Calculated properties

HSE06 (on a learned potential's structures, which DFT didn't relax again where its forces were small, with any size correction from that potential's own relaxations, and in HSE06's lattice) predicts that Ti3GeO8 [P2/m] (ion: O, by: vacancy, directions: 3) (remark: here with no correction for the supercell's size) has a V_O diffusion barrier E_mig for transport in all three directions at the HSE06 level of 1.50 eV. a search for hops corrected in HSE06 (with a learned potential, which alone relaxed some or all structures) predicts that SnSrO3 [Cmcm] has a V_O diffusion barrier E_mig for transport in all three directions at the HSE06 level of 0.73 eV. HSE06 (on a learned potential's structures, which DFT didn't relax again where its forces were small, with any size correction from that potential's own relaxations, and in HSE06's lattice) predicts that wolframite-type NbInO4 (remark: here with no correction for the supercell's size) has a V_O diffusion barrier E_mig for transport in all three directions at the HSE06 level of 1.73 eV. HSE06 (on a learned potential's structures, which DFT didn't relax again where its forces were small, with any size correction from that potential's own relaxations, and in HSE06's lattice) gives MgBi2O6 [P42/mnm] a V_O diffusion barrier E_mig for transport in all three directions at the HSE06 level of 1.16 eV. HSE06 (on a learned potential's structures, which DFT didn't relax again where its forces were small, with any size correction from that potential's own relaxations, and in HSE06's lattice) gives FeTiTaO6 [P42nm] (ion: O, by: vacancy, directions: 3) (remark: here with no correction for the supercell's size) a V_O diffusion barrier E_mig for transport in all three directions at the HSE06 level of 1.56 eV. HSE06 (on a learned potential's structures, which DFT didn't relax again where its forces were small, with any size correction from that potential's own relaxations, and in HSE06's lattice) predicts that trirutile Ta2MgO6 has a V_O diffusion barrier E_mig for transport in all three directions at the HSE06 level of 1.44 eV. HSE06 (on a learned potential's structures, which DFT didn't relax again where its forces were small, with any size correction from that potential's own relaxations, and in HSE06's lattice) gives ThAlSbO6 [P-31c] (ion: O, by: vacancy, directions: 3) (remark: here with no correction for the supercell's size) a V_O diffusion barrier E_mig for transport in all three directions at the HSE06 level of 2.18 eV. HSE06 (on a learned potential's structures, which DFT didn't relax again where its forces were small, with any size correction from that potential's own relaxations, and in HSE06's lattice) gives Nb4Ba3O12 [Im-3m] a V_O diffusion barrier E_mig for transport in all three directions at the HSE06 level of 1.05 eV. a search for hops corrected in HSE06 (with a learned potential, which alone relaxed some or all structures) predicts that Hf2Ba3O7 [I4/mmm] has a V_O diffusion barrier E_mig for transport in all three directions at the HSE06 level of 2.00 eV. HSE06 (on a learned potential's structures, which DFT didn't relax again where its forces were small, with any size correction from that potential's own relaxations, and in HSE06's lattice) gives SmTaO4 [C2/c] (remark: here with no correction for the supercell's size) a V_O diffusion barrier E_mig for transport in all three directions at the HSE06 level of 1.07 eV. HSE06 (on a learned potential's structures, which DFT didn't relax again where its forces were small, with any size correction from that potential's own relaxations, and in HSE06's lattice) gives PtCuLa4Ba2O10 [Cmmm] (remark: here with no correction for the supercell's size) a V_O diffusion barrier E_mig for transport in all three directions at the HSE06 level of 1.15 eV. a search for hops corrected in HSE06 (with a learned potential, which alone relaxed some or all structures) predicts that Y2BaO4 [Pnma] (ion: O, by: vacancy, directions: 3) (remark: here with no correction for the supercell's size) has a V_O diffusion barrier E_mig for transport in all three directions at the HSE06 level of 1.39 eV. a search for hops corrected in HSE06 (with a learned potential, which alone relaxed some or all structures) predicts that Lu2Ba3O6 [I4/mmm] (remark: here with no correction for the supercell's size) has a V_O diffusion barrier E_mig for transport in all three directions at the HSE06 level of 2.58 eV. HSE06 (on a learned potential's structures, which DFT didn't relax again where its forces were small, with any size correction from that potential's own relaxations, and in HSE06's lattice) gives wolframite-type TaScO4 (remark: here with no correction for the supercell's size) a V_O diffusion barrier E_mig for transport in all three directions at the HSE06 level of 1.95 eV. a search for hops corrected in HSE06 (with a learned potential, which alone relaxed some or all structures) gives Ti2ZrBa3O9 [P-3m1] (ion: O, by: vacancy, directions: 3) (remark: here with no correction for the supercell's size) a V_O diffusion barrier E_mig for transport in all three directions at the HSE06 level of 1.17 eV. a search for hops corrected in HSE06 (with a learned potential, which alone relaxed some or all structures) predicts that Lu4Ba3O9 [R32] (remark: here with no correction for the supercell's size) has a V_O diffusion barrier E_mig for transport in all three directions at the HSE06 level of 0.59 eV.